Simulation summary

According to GGA-PBEsol, In6N5P (P31m) has an elastic stiffness c44 of 41.10 GPa, a Poisson's ratio (Hill) of 0.323, a theoretical Vickers hardness (H_v, empirical model) of 7.171 GPa, an isotropic aggregate V_P of 5.295 km s⁻¹, a v_t (polycrystal) of 2.705 km s⁻¹ and a Debye temperature Θ_D from the average sound velocity of 352.0 K.
According to r²SCAN+SOC, ordered Mo1.5W1.5Pt (C2) (remark: doubtful: it includes the strain energy of another functional's geometry) has a mixing enthalpy with respect to P2/m Mo3Pt and P2/m W3Pt of 3.065 meV atom⁻¹.